First-principles data

F-43m 3C-SiC with V impurities filling 3.12% of the C sites (N_V = 1.5×10²¹ cm⁻³), non-SOC calculation, ordered array of charge-neutral dopants, undoped r2SCAN cell parameters, dopant point group 3m by LAK on r²SCAN geometries (remark: not checked against measurements; the conduction band edge is ill-defined) => shift on doping of the fourth-lowest level into which the conduction band edge splits (majority spin) 0.608 eV, spectral weight of the fourth-lowest level into which the conduction band edge splits (majority spin) 16 %
2H-MoS2 (P63/mmc) substitutionally doped with tin to 7.7×10²⁰ cm⁻³ (4.17% of the molybdenum sites), bulk layered host, neutral dopants in periodic supercell geometry, lattice held at undoped r2SCAN+rVV10 values, site sym. mm2, w/o SOC by HSE06 on r²SCAN+rVV10 geometries (remark: not checked against measurements; another form is close in energy, and other methods may prefer it) => shift on doping of the fourth-lowest level into which the conduction band edge splits (majority spin) -0.056 eV, spectral weight of the fourth-lowest level into which the conduction band edge splits (majority spin) 14 %, shift on doping of the fifth-lowest level into which the conduction band edge splits (majority spin) -0.001 eV, spectral weight of the fifth-lowest level into which the conduction band edge splits (majority spin) 16 %, shift on doping of the sixth-lowest level into which the conduction band edge splits (majority spin) 0.135 eV, spectral weight of the sixth-lowest level into which the conduction band edge splits (majority spin) 21 %
Ge (Fd-3m) with O on 3.12% of the Ge sites (1.4×10²¹ cm⁻³), periodic array of neutral dopants, at the undoped r2SCAN lattice, site symmetry mm2, no spin-orbit coupling, conduction band edge taken at L by TASK on r²SCAN geometries (remark: not checked against measurements; the host is distorted throughout the cell; another form is close in energy, and other methods may prefer it; its carriers are neither clearly free nor bound; the conduction band edge is ill-defined) => shift on doping of the fourth-lowest level into which the conduction band edge splits 0.400 eV, spectral weight of the fourth-lowest level into which the conduction band edge splits 16 %